First-principles data

When Cs2LiIrBr6 (space group P-3m1) is calculated with PET-OMat-S (machine-learned potential), the shear modulus (Hill average) is 3.75 GPa, the Young's modulus (Hill average) is 9.67 GPa, the elastic constant C11 is 18.47 GPa, the elastic constant C12 is 5.11 GPa, the elastic constant C13 is 0.20 GPa and the elastic constant C33 is 20.56 GPa. When Sc2Si (space group P-3m1) is calculated with HSE06+D3(BJ), the volume is 23.6 Å³ per atom. We ran PBEsol on B2Al4P5As (space group P3m1) (+0.75% biaxial strain in the (0001) plane) and found that its volume is 18.0 Å³ per atom. When Na2CdHfSe2Te2 (space group Fmm2) is calculated with r2SCAN+D3(BJ) (remark: doubtful), the electron effective mass is 0.48 electron masses.